Simulation summary

formula	system	theory	theoretical band gap [eV]
Pd₇Ni₅ intermetallic	(100) thin film, approx. thickness 11 Å, Au instead of the outermost Ni	HSE06	0.00